{"formula": "hafnium disulfide(10-10) surface", "sg": "#164", "case": "1T polytype, 15.7 Å slab, with a stepped cut in a cell of 3.63 × 11.75 Å, for the Hf atom 1.58 Å below the outermost atom", "xc": "r2SCAN+rVV10", "remark": "may depend on the slab's thickness", "Bader charge [e]": 2.16, "shortest Hf-S distance [Å]": 2.406}